| compound | space group | method | result |
|---|---|---|---|
| K2Pt(NO2)4Cl2 | P2_1/c, #14 | DFT-r2SCAN | effective mass of electrons at an angle of 4° to the crystallographic a axis 1.2 m0; electron effective mass m_e* along the b direction 4.1 m0; conduction-band effective mass at 4° from the normal to the (001) plane 4.5 m0 |
| FrNpS2 | P6_3/mmc, #194 | r²SCAN+rVV10 | in-plane (ab) electron effective mass 0.45 m0; effective electron mass in the c direction 0.60 m0 |